Computed values

| formula | space group | case | functional | remark | result |
|---|---|---|---|---|---|
| β-Si3N4(0001) with 6.0 NH2 and 6.0 NH per nm² | - | band of the antisymmetric N-H stretch of NH2 bonded to Hf (one mode per cell) at the reacting site before the step N-HfCl2(NH2)* + NH3 → N-HfCl(NH2)2* + HCl (earlier: HfCl4 binds at N-H and loses Cl as HCl, then NH3 replaces the grafted group's Cl with NH2, releasing HCl), 1.5 nm² cell | rev-vdW-DF2 | - | bond length averaged over the stretching bonds 1.026 Å |
| rearranged form of bare C54-TiSi2(001), after adsorbing 7.7 F per nm² | - | removal of one surface atom as TiF4(g), lateral cell area of 1.57 nm² | r2SCAN+rVV10 | not checked against measurements; a rebuilt layer, which a real surface needn't reach; an upper bound | energy required for removal at the least strongly held site found, any ligands being taken from the surface 3.49 eV |
| a-InGaO (In:Ga = 3:1) | - | In atom (neighbours O at 2.03, 2.04, 2.05 and 2.10 Å; nearest metal Ga at 3.14 Å; 2.17 Å from the defect) at an O vacancy (charge +2; the missing O was bonded to 3 In; nearest metals In at 2.2 Å, In at 2.3 Å, In at 2.4 Å, Ga at 3.6 Å and Ga at 3.8 Å) | LAK on r2SCAN geometries | such values missed their lab check, which had only other elements; a learned potential made the glass; includes a lasting rearrangement of the glass | nuclear quadrupole interaction constant C_Q(¹¹⁵In) 179 MHz; EFG asymmetry parameter η 0.79 |
| decomposition of CH2C* to CHC* and H* on the Sc/Si-terminated (010) surface of ScSi indexed with c < a < b | - | - | rev-vdW-DF2 | this method missed its lab check | activation energy from the adsorbed reactant 0.89 eV |
| monoclinic HfO2 | P21/c | W on Hf's site next to a vacancy of Hf, net spin 0 μB at charge 0 and 1 μB at charge -1 | r²SCAN | one charge is never the lowest (negative U); one vibration describes it poorly; from an extrapolated curve; such values missed their lab check | S (q = 0, from the q = -1 geometry) 44 |
| Ge | Fd-3m | ordered substitutional alloy with Be occupying 1/16 of the Ge sites, charge-neutral Ge15Be cell with R3m symmetry, under [111] uniaxial tensile stress, remaining stresses zero | HSE06 on r2SCAN geometries | not checked against measurements; a rough estimate, from a coarse k-mesh; earlier instabilities weren't tested | ideal tensile strength estimated at the r2SCAN peak strain 16.3 GPa |
| Ta3B4 | Immm | - | r2SCAN + Boltzmann transport | this method missed its lab check | electron-phonon resistivity at 295 K along [100] 7.63 μΩ cm; electron-phonon resistivity at 295 K along [010] 10.1 μΩ cm; c-axis phonon-limited resistivity at 295 K 11.1 μΩ cm; direction-averaged phonon-limited resistivity at 295 K 9.39 μΩ cm |
| a-In–Ga–Zn–O with cation ratio In:Ga:Zn = 3:2:1 | - | Zn atom (bonded to 4 O; to 5 O without the defect; 3.46 Å from the defect) at an O vacancy holding one H (charge -1; as H on metal; the missing O was bonded to 1 In, 1 Ga and 2 Zn; nearest metals Ga at 1.8 Å, Zn at 2.1 Å, In at 2.4 Å, Zn at 2.7 Å and Ga at 3.2 Å) | r²SCAN | not checked against measurements; a learned potential made the glass; it may ionize in a larger cell; metals trap two of the electrons, and in HSE06 such forms are almost never as stable as charge +1; without the cell's charged background, about 0.2 eV higher per unit of positive charge; with the core hole its sign may differ | initial-state Zn 1s core-level shift (CLS) from the mean Zn binding energy in the defect-free film 0.06 eV; initial-state chemical shift of the Zn 1s XPS binding energy from the same atom's defect-free value 0.12 eV |
| a-InZnO (In:Zn = 1:3) | - | O atom (bonded to 4 Zn; 3.96 Å from the defect) at interstitial H (charge -1; as a hydroxyl; nearest metals Zn at 2.5 Å, In at 2.5 Å, Zn at 2.6 Å, In at 2.7 Å and Zn at 2.7 Å) | r²SCAN | not checked against measurements; a learned potential made the glass; it may ionize in a larger cell; metals trap two of the electrons, and in HSE06 such forms are almost never as stable as charge +1; without the cell's charged background, about 0.2 eV higher per unit of positive charge; with the core hole its sign may differ | initial-state O 1s core-level shift (CLS) from the mean O binding energy in the defect-free film 0.09 eV; initial-state chemical shift of the O 1s XPS binding energy from the same atom's defect-free value -0.03 eV |
| reaction CO2* → CO* + O* on Mo(321) precovered with 9.0 CO per nm² | - | simulation cell of 1.11 nm² in the surface plane | harmonic transition-state theory on RPBE//rev-vdW-DF2 | the surface itself rearranges; the layer rearranges into a lower form than its reference; the layer rearranges into a higher form than its reference, and a lower one may exist; the layer has a lower arrangement that the search missed; the barrier may be far too high, as the path may not begin at the reactant's lowest pose; the search may have missed a lower arrangement of the layer | log₁₀(k_−1/s⁻¹), reverse step, per site with θ = 1 for each reacting adsorbate, T = 300 °C 8.7 |
| the reaction C2H4* + O* → CH2CH* + OH* on Ir(100) | - | - | optB88-vdW//rev-vdW-DF2 | the same calculation in rev-vdW-DF2 missed its lab check | energy barrier measured from the isolated adsorbed reactants 1.02 eV |
| gaseous Ir(O)H2 | - | name: dihydridooxoiridium | G0W0@ωB97X-D3(BJ)//ωB97X-D3(BJ) | not checked against measurements | BE of occupied level 7 (levels counted from the highest, degeneracies grouped) 13.0 eV; BE of occupied level 8 (levels counted from the highest, degeneracies grouped) 13.0 eV; BE of occupied level 9 (levels counted from the highest, degeneracies grouped) 13.8 eV; BE of occupied level 10 (levels counted from the highest, degeneracies grouped) 14.3 eV; BE of occupied level 11 (levels counted from the highest, degeneracies grouped) 14.7 eV; BE of occupied level 12 (levels counted from the highest, degeneracies grouped) 14.9 eV |
| the aqueous conversion of [Ca(C10H12N2O8)(H2O)2]²⁻ (dodecahedral, singlet, ligand bound by 2 amine N and 4 carboxyl O) to [Ca(C10H12N2O8)(H2O)]²⁻ (pentagonal bipyramidal, singlet, ligand bound by 2 amine N and 4 carboxyl O) | - | balanced by liquid water; ligand, in any protonation state: ethylenediaminetetraacetate | PBE0-D3(BJ)/SMD//B3LYP-D4 with no outer waters | not checked against measurements | ΔG°(25 °C) -3.4 kJ mol⁻¹ |
| gaseous Ta(NH2)2F3 | - | - | ωB97X-D3(BJ) | - | permanent electric dipole moment (μ) 2.74 D |
| shorted PbZr0.5Ti0.5O3 FeCAP (P4mm phase, (001) orientation) with SrO-terminated SrVO3(001) on both sides | - | 17 metal-cation planes, (Zr,Ti)O2-ended, ordered alloy, cubic perovskite SrVO3 coherently strained to the film, abrupt and single-domain | LDA on r2SCAN+rVV10 geometries | the same calculation in r2SCAN+rVV10 missed its lab check; sensitive to spin; carriers spilled into the film in r2SCAN+rVV10, so barriers and fields reflect a pinned band edge, not the interface; includes any change in the interface's bonding | change in electron Schottky barrier height on polarization reversal (P away from minus toward the electrode) 1.65 eV |
| Al(dmap)(CH3)2 adsorbed on Al-terminated θ-CuAl2(001) precovered with 3.3 dmap per nm² | - | 1.83 nm² cell, dmap: 1-dimethylamino-2-propoxide | RPBE//rev-vdW-DF2 | the same calculation in rev-vdW-DF2 missed its lab check on clean surfaces | E_ads (negative if bound) 0.45 eV |